First-principles data

With r2SCAN, we obtain for cobalt on the aluminum site (CoAl) in CuAu-I Ga0.5Al0.5As (alloy with an ordered atomic arrangement) (remark: this charge state isn't settled) a QTAIM charge of the Co atom with the defect in the 0 charge state of 0.50 e.
Calculations on an O atom (bonded to 3 In and 1 Zn; 3.62 Å from the defect) at interstitial H (charge -1; as H on metal; nearest metals Ga at 1.8 Å, Zn at 1.8 Å, Zn at 2.0 Å, Ga at 2.7 Å and In at 3.5 Å) in InGaZnO4 quenched into the amorphous state at 270 K ps⁻¹ with HSE06 on r2SCAN geometries (remark: such values missed their lab check; a learned potential made the glass; usually not the lowest form at this charge) yield a ¹⁷O QCC (C_Q) of 2.21 MHz.
Calculations on polar orthorhombic (Pca21) ZrO2 with La on 12.5% of the cation sites and compensating vacancies on 3.12% of the O sites, with the dopants filling adjacent cation planes in turn, normal to the polar phase's a axis (stress-free, Zr28La4O62 cell) with r2SCAN+rVV10 (remark: not checked against measurements; a more distorted form of the stress-free polar phase is lower) yield a one third of the trace of the optical dielectric tensor of 4.96.
Calculations on Re3B (Cmcm) with r2SCAN + spin-orbit coupling (remark: not checked against measurements; the lattice has imaginary phonons at 295 K in one or more functionals) yield a ballistic conductance per unit area across the (001) plane of 0.737 ×10¹⁵ S/m², a ballistic conductance per unit area across the (100) plane of 0.859 ×10¹⁵ S/m², a ballistic conductance per unit area across the (010) plane of 0.461 ×10¹⁵ S/m², a ballistic conductance per unit area across the (110) plane of 0.833 ×10¹⁵ S/m², a ballistic conductance per unit area across the (101) plane of 0.871 ×10¹⁵ S/m² and a ballistic conductance per unit area across the (011) plane of 0.681 ×10¹⁵ S/m².
Calculations on the metathesis reaction BBr3 + Si2H6 → BHBr2 + SiH3SiH2Br in the gas phase with transition-state theory with Eckart tunneling on ωB97M-V//ωB97X-D3(BJ) (remark: not checked against measurements) yield a log10(k_∞/cm³ molecule⁻¹ s⁻¹) at 100 °C of -25.1, a log10(k_∞/cm³ molecule⁻¹ s⁻¹) at 200 °C of -22.8, a log10(k_∞/cm³ molecule⁻¹ s⁻¹) at 300 °C of -21.3 and a log10(k_∞/cm³ molecule⁻¹ s⁻¹) at 400 °C of -20.2.
Calculations on an O atom (bonded to 3 Ga at 1.86 to 1.91 Å) in amorphous In-Ga-Zn oxide (In:Ga:Zn = 1:2:1) (defect-free, quenched sample 4) with r2SCAN (remark: such values missed their lab check; a learned potential made the glass) yield a ¹⁷O QCC (C_Q) of 6.11 MHz and a quadrupolar asymmetry parameter η_Q of 0.17.
Calculations on amorphous W36Si54N10 (melt-quenched, atoms at rest) with LDA + Kubo-Greenwood on PBEsol geometries (remark: the same calculation in r2SCAN missed its lab check on glasses; the true value may be far higher, owing to localization; such Si-rich glasses come out far too low; a learned potential made the glass) yield a resistivity at 0 K of 279 μΩ·cm.
With r2SCAN, we obtain for a Ga atom (neighbours O at 1.85, 1.90 and 1.93 Å; H at 1.76 Å; nearest metal Ga at 2.89 Å; 1.75 Å from the defect) at an O vacancy holding one H (charge 0; as H on metal; the missing O was bonded to 3 Ga; nearest metals Ga at 1.7 Å, Ga at 1.8 Å, Ga at 2.1 Å, Ga at 3.4 Å and Ga at 3.4 Å) in amorphous Ga2O3 (remark: a learned potential made the glass; this form is never the stable one in HSE06) a l = 0 component of the spin population in the atom's PAW augmentation sphere of 0.025 electrons, a p-electron spin moment of the atom within its PAW sphere of 0.027 electrons and an on-site d spin population (PAW sphere) of 0.012 electrons.
With rev-vdW-DF2//r2SCAN+rVV10, we obtain for the reaction Cl* + H* → HCl(g) (recombinative desorption) at neighbouring atoms of two dimers in one row (Si-Cl and Si-H) on Si0.75Ge0.25(001)-(2×1) with H background coverage around the reaction site (2.41 nm² surface cell) (remark: r2SCAN+rVV10 missed its lab check on barriers; a lower path may exist; one random arrangement of the alloy; the saddle may be that of another motion) an activation energy barrier (E_a) of 2.91 eV, a reverse barrier height with respect to the products in their adsorbed state of 0.05 eV and a maximum uphill energy along the full pathway through desorption, from any state to any later one of 3.11 eV.
Calculations on the gas-phase protolysis Ir(MeCp)(cod) + HI → Ir(cod)I + MeCpH (MeCpH: 1-methylcyclopentadiene, cod: 1,5-cyclooctadiene) with PW6B95-D3(BJ)//ωB97X-D3(BJ) (remark: the same calculation in ωB97M-V missed its lab check on activation energies; the saddle lies below the separated products) yield an enthalpy of activation at 298 K (singlet pathway, from separated reactants) of 53.6 kJ/mol.
Calculations on the reaction of HCl with SiF(NH2)2(NHSiH3) in water to give SiH3(NH2) and SiFCl(NH2)2 (non-ionized species at 1 mol·L⁻¹ in pure water, solvent not modeled explicitly) with PBE0-D3(BJ)/SMD//B3LYP-D4 (remark: checked against only a few measurements) yield a free energy of reaction ΔG_r (T = 25 °C) of -34.9 kJ/mol.
Calculations on the splitting of surface-bound ScCl3 into surface-bound ScCl2 and Cl on the Al/Sc-terminated (111) face of Al3Sc already carrying 10.3 adsorbed scandium atoms per square nanometer (surface cell area 1.16 nm²) with harmonic transition-state theory on optB88-vdW//rev-vdW-DF2 (remark: the same calculation in rev-vdW-DF2 missed its lab check on clean surfaces' barriers; it may split as it lands; may be too fast, as any rise to the separated fragments isn't counted) yield a log10 k_fwd (s⁻¹) at 200 °C of 8.5, a log10 k_fwd (s⁻¹) at 300 °C of 9.2 and a log10 k_fwd (s⁻¹) at 400 °C of 9.7.
Calculations on boron on the aluminum site (BAl) in wurtzite AlN (zero net charge) with PBEsol yield an on-site spring constant k_min of boron in the most compliant direction of 15.9 eV/Å², an intermediate principal on-site spring constant k_mid of boron of 15.9 eV/Å² and a largest eigenvalue of the on-site force-constant matrix of B of 17.4 eV/Å².
With harmonic transition-state theory on r2SCAN+rVV10//rev-vdW-DF2, we obtain for the reaction CH2CHNCH2* → CH2CNCH2* + H* on Si-terminated NiSi2(111) (remark: the same calculation in rev-vdW-DF2 missed its lab check on barriers) a log10 k_fwd (s⁻¹) at 200 °C of -0.4, a log10 k_fwd (s⁻¹) at 300 °C of 2.1, a log10 k_fwd (s⁻¹) at 400 °C of 3.8, a log10 k_b (s⁻¹ per site, unit coverages) at 300 °C of 6.0 and a log10 of the reaction probability per incident gas molecule at 300 °C of 0.0.
Calculations on a short-circuited Ni(110)/Hf0.5Zr0.5O2(001)/Ni(110) capacitor with a polar Pca2_1 film (ferroelectric: ordered alloy, 8 cation layers, single domain, electrodes: FCC Ni strained to the ferroelectric, interfaces: abrupt, polarization reference: cubic fluorite) with RPBE on r2SCAN+rVV10 geometries (remark: not checked against measurements) yield an out-of-plane electric field E_z inside the film (negative if antiparallel to P) of 3.1 MV/cm.
With PBEsol ΔSCF on HSE06 geometries, we obtain for a Zr atom (bonded to 6 O at 2.01 to 2.45 Å; 2.2 Å from the defect's centre; 2.8 Å into the amorphous ZrO2 from the interface) at an O vacancy (charge 0; 1.7 Å into the amorphous ZrO2 from the interface) in a stack of all-amorphous ZrO2-on-Al2O3 stack (remark: atoms' shifts narrowly missed their lab check; one small model of the interface) a Zr 3d binding energy shift relative to the average inside the defect-free amorphous ZrO2 of -0.38 eV, a Zr 3d initial-state shift with respect to the average binding energy in the interior of the amorphous ZrO2 without the defect of 0.03 eV and a final-state shift ΔE_FS(Zr 3d) vs. the mean line inside a-ZrO2 without the defect of -0.41 eV.